Simulation summary

r2SCAN+rVV10 run on Al0.51Mg0.49O1.25 glass (remark: a learned potential made the glass; this method failed its lab check; its conductivities tend to be low) finished: κ_AF at 600 K = 1.78 W/m-K
r2SCAN+rVV10 run on amorphous Ge29Sn27In23Zn21 oxide (remark: a learned potential made the glass) finished: electronic dielectric constant = 3.97, static dielectric constant κ = 13.3
r2SCAN+rVV10 run on Hf0.9Y0.1O1.95 glass (remark: a learned potential made the glass; this method failed its lab check; its conductivities tend to be low) finished: κ_AF at 100 K = 0.430 W/m-K, κ_AF at 150 K = 0.597 W/m-K, κ_AF at 200 K = 0.725 W/m-K, κ_AF at 250 K = 0.817 W/m-K, κ_AF at 400 K = 0.965 W/m-K, κ_AF at 500 K = 1.01 W/m-K
r2SCAN+rVV10 run on Zn0.79Ga0.21O1.1 glass (remark: a learned potential made the glass; this method failed its lab check; its conductivities tend to be low) finished: diffuson thermal conductivity (Allen-Feldman) at 300 K = 0.743 W/m-K, thermal diffusivity (300 K) = 0.282 mm²/s
r2SCAN+rVV10 run on amorphous Al62La31Sc7 oxide (remark: a learned potential made the glass; this method failed its lab check; its conductivities tend to be low) finished: κ_AF at 600 K = 1.07 W/m-K
r2SCAN+rVV10 run on Hf0.58Ti0.21Si0.11Y0.1O1.95 glass (remark: a learned potential made the glass; this method failed its lab check; its conductivities tend to be low) finished: diffuson thermal conductivity (Allen-Feldman) at 300 K = 0.807 W/m-K, thermal diffusivity (300 K) = 0.327 mm²/s
r2SCAN+rVV10 run on Si0.69Ge0.31Ox glass (remark: a learned potential made the glass; this method failed its lab check; its conductivities tend to be low) finished: κ_AF at 600 K = 0.874 W/m-K
r²SCAN run on amorphous Al2O3, Pb on Al's site, mean over sites, Fermi level at the valence band's top, against fcc Pb and fcc Al (remark: the same calculation in HSE06 failed its lab check; a learned potential made the glass) finished: formation energy in charge state +1 = 5.84 eV, formation energy in charge state 0 = 7.13 eV, formation energy in charge state -1 = 8.22 eV
r2SCAN+rVV10 run on Se0.37Si0.31As0.19Te0.13 glass (remark: a learned potential made the glass) finished: electronic dielectric constant = 6.66, static dielectric constant κ = 8.91
r2SCAN+rVV10 run on amorphous C39Si31N30 at 3.157 g/cm³ (remark: a learned potential made the glass; this method failed its lab check; its conductivities tend to be low) finished: κ_AF at 600 K = 1.90 W/m-K
r2SCAN+rVV10 run on Hf0.61Si0.39Ox glass (remark: a learned potential made the glass; this method failed its lab check; its conductivities tend to be low) finished: κ_AF at 600 K = 0.807 W/m-K
r2SCAN+rVV10 run on Al0.61P0.17B0.14Si0.08O1.71 glass (remark: a learned potential made the glass) finished: electronic dielectric constant = 2.54, static dielectric constant κ = 6.75